Computed values

With r2SCAN+D3(BJ)-ATM, we obtain for intermetallic LiCaBi(100) surface [Pnma] (thickness t = 7.7 Å) an ionisation energy of 3.6 eV.